Simulation summary

HSE06 (relaxed in HSE06) predicts that N_O in amorphous In-Ga-Zn-O (In:Ga:Zn = 3:1:1) (O site whose first coordination shell was Zn at 1.96, 2.06 and 2.14 Å plus In at 2.08 Å) (remark: a learned potential made the glass; not checked against measurements, and a related check on crystals missed; one site in one model) has a (1+/0) charge transition level below the CBM of 0.51 eV, a (0/1-) charge transition level below the CBM of 0.14 eV, a (1+/1-) charge transition level above the VBM of 2.16 eV, a (1+/0) charge transition level above the VBM of 1.97 eV and a (0/1-) charge transition level above the VBM of 2.34 eV.